tantalum niobium nitride (TaNbN2) (Pc, No. 7) was studied in PET-MAD-S 1.6 (machine-learned potential), where its formation energy from the elements equals -1.33 eV per atom.

Within HSE06, CdBeSeTe (R3m) is found to have a formation energy from the elements of -0.48 eV per atom.

Fe2Co5Ni intermetallic (I4/mmm, No. 139) was studied in r2SCAN (remark: doubtful: it includes the strain energy of another functional's geometry), where its formation energy from the elements equals -0.04 eV per atom.

Within RPA@r2SCAN, CoRuNi2Si4 (P4mm) (remark: doubtful: it includes the strain energy of another functional's geometry) is found to have a formation energy from the elements of -0.35 eV per atom.

Nb3Mn5Co3Al (P3m1) was studied in optB86b-vdW (remark: doubtful: it includes the strain energy of another functional's geometry), where its formation energy from the elements equals -0.25 eV per atom.

RbLiIrCl6 (P312) was studied in LDA (remark: doubtful: it includes the strain energy of another functional's geometry), where its formation energy from the elements equals -1.37 eV per atom.

Al3In3Sb4As2 (P3m1, No. 156) was studied in HSE06 (remark: doubtful: it includes the strain energy of another functional's geometry), where its formation energy from the elements equals -0.29 eV per atom.

Within AM05, CdHg4Se3Te2 (Cm) is found to have a formation energy from the elements of -0.29 eV per atom.

Within PBEsol, NiPdTi2 (Pm) is found to have a formation energy from the elements of -0.44 eV per atom.

Within rev-vdW-DF2, hafnium nitride (Hf2N) (P42/mnm, No. 136) is found to have a formation energy from the elements of -1.38 eV per atom.

Within LDA, titanium platinum nickel silicide (TiPtNi2Si4) (Pm, No. 6) (remark: doubtful: it includes the strain energy of another functional's geometry) is found to have a formation energy from the elements of -0.54 eV per atom.

Ga2SSeTe (Pm) was studied in HSE06+D3(BJ) (remark: doubtful: it includes the strain energy of another functional's geometry), where its formation energy from the elements equals -0.56 eV per atom.

Fe4Pt3Pd intermetallic (Pmmm, No. 47) was studied in HSE06, where its formation energy from the elements equals -0.52 eV per atom.

Ag2ZnSnS2Te2 (P1, No. 1) was studied in MACE-MPA-0 (machine-learned potential), where its formation energy from the elements equals -0.23 eV per atom.

C7H3F2N (P21/m, No. 11) was studied in LDA (remark: doubtful: it includes the strain energy of another functional's geometry), where its formation energy from the elements equals -0.26 eV per atom.

Within MACE-MPA-0 (machine-learned potential), Fe2PtNi3 intermetallic (R-3m, No. 166) is found to have a formation energy from the elements of -0.08 eV per atom.